TiPt3S8 (titanium platinum sulfide) (space group #164), neutral vacant Ti site, 48-site supercell, all Δμ = 0 relative to the elemental phases
functional: r2SCAN+D3(BJ)
defect formation energy: 8.1 eV